Calculated properties

Within HSE06 on r²SCAN+rVV10 geometries, a vacuum-separated Hf0.5Zr0.5O2 (110) slab containing 8 cation layers and constructed from the monoclinic structure (space group P21/c) (layered order with Hf and Zr each on every other plane, no surface passivation) (remark: this method missed its lab check; the k-mesh can miss a band edge) is found to have an ionisation energy (from the bulk band edge, face with the higher vacuum level) of 6.80 eV and an ionisation energy (from the bulk band edge, face with the lower vacuum level) of 6.77 eV.